Simulation summary

Q: What does HSE06 give for Ta2W4Mo intermetallic (R-3m)?
A: The average DOS within approximately ±0.4 eV of the Fermi level is 0.325 states/eV per atom.

Q: What does vdW-DF-cx give for a neutral Zr-on-Zn antisite in HfZrMoZn (P4mm) (32-atom cell)?
A: The average DOS within approximately ±0.4 eV of the Fermi level is 0.861 states/eV per atom.

Task: estimate the LDA result for the zirconium tin sulfide ZrSnS4 (C2/c) (remark: without LO-TO splitting).
Answer: top zone-centre optical mode 335 cm⁻¹

Q: What does PBEsol give for a Si(C) center (next to 6 Cr) in tantalum chromium gallium carbide TaCrGaC (P-3m1) (1-in-8 replacement)?
A: The average DOS within approximately ±0.4 eV of the Fermi level is 0.642 states/eV per atom, the spin polarisation near the Fermi level is 0.94 %, the cell spin magnetic moment is 0.371 Bohr magnetons and the highest spin moment of any atom is 0.178 Bohr magnetons.

Q: What does PBEsol give for BaPtBi3 (Pmn21) (remark: without LO-TO splitting)?
A: The top zone-centre optical mode is 143 cm⁻¹.

Task: estimate the rMS-RPBEl result for the (11-20) facet of strontium nickel copper phosphide Sr2NiCuP2 (P-6m2) (9.9 Å thin film) (remark: doubtful: it includes the strain energy of another functional's geometry).
Answer: surface energy γ 0.90 J/m2

Q: What does MACE-MPA-0 (machine-learned potential) give for Sr3GeN3 (R-3)?
A: The incompressibility is 59 GPa.

Q: What does HISS+SOC give for a 2D form of YHBrI (P-3m1) (3 monolayers) (remark: doubtful)?
A: The ionization potential is 6.65 eV.

Task: estimate the PBEsol result for MnFe4Ni15 (P4/mmm).
Answer: average DOS within approximately ±0.4 eV of the Fermi level 0.850 states/eV per atom, spin polarisation near the Fermi level -42.60 % and highest spin moment of any atom 3.216 Bohr magnetons

Task: estimate the r²SCAN result for the (110) facet of LaYGa2 intermetallic (P4/mmm) (10.2 Å thin film).
Answer: electron work function 3.06 eV

In the lab, CoNi (Fm-3m) shows an ordered moment of 1.8 μB (for Co, neutron diffraction).
Q: What does AM05 give for CoNi (Pnma)?
A: The average DOS within approximately ±0.2 eV of the Fermi level is 1.046 states/eV per atom, the spin polarisation near the Fermi level is -71.40 % and the highest spin moment of any atom is 1.690 Bohr magnetons.

Task: estimate the r²SCAN result for a Ti(Ta) center in TaNbW2 intermetallic (P4/mmm) (1-in-8 replacement).
Answer: a-axis lattice constant 3.221 Å, unit-cell edge length c 6.457 Å, mean dopant-site bond length (CN = 8) 2.792 Å and volume change per atom -0.313 %